Ag2GaSn (P-6m2); GGA-PBE; volumetric mass density: 8.201 g/cm³; mean nearest-neighbour (NN) spacing: 2.853 Å; unit cell dimension a: 3.226 Å; c-axis length: 9.080 Å; ⟨dNN⟩ (Ga site, 12-fold coordination): 2.996 Å
Ba2ZrTiO6 (Pmm2); GGA-PBE; unit cell dimension a: 4.137 Å; lattice parameter b: 8.173 Å; c-axis length: 4.218 Å; volumetric mass density: 5.934 g/cm³; mean nearest-neighbour (NN) spacing: 2.150 Å
Cu2CoSnS4 (CCoTS) (I-42m); r²SCAN (remark: doubtful: it includes the strain energy of another functional's geometry); formation energy per atom: -0.5 eV/atom
Sn3Ge3N8 (P-6), (0001) in-plane biaxial strain of +2%; HSE06@PBE; calculated bandgap: 1.4 eV